Simulation summary

## dissociative attachment of a free electron to CrO2F2 (gas phase, products CrO2F⁻ and F)
ωB97M-V//ωB97X-D3(BJ) results
remark: not checked against measurements; unsure, as CCSD(T) disagrees; the double hybrid and the other functionals disagree
thermodynamic threshold (T = 0 K): 0.77 eV

## gas-phase dissociative ionization e⁻ + AlH(iBu) → AlH⁺ + iBu + 2 e⁻
B2GP-PLYP-D3(BJ)//ωB97X-D3(BJ) results
remark: not checked against measurements
thermodynamic threshold (T = 0 K): 9.91 eV

## reaction GeH2I2(g) + e⁻ → GeHI2⁺(g) + H(g) + 2e⁻
B2GP-PLYP-D3(BJ)//ωB97X-D3(BJ) results
remark: not checked against measurements
thermodynamic threshold (T = 0 K): 10.66 eV

## gas-phase dissociative electron attachment e⁻ + SnMe3F → SnMe2F + CH3⁻
ωB97M-V//ωB97X-D3(BJ) results
remark: not checked against measurements
thermodynamic threshold (T = 0 K): 2.92 eV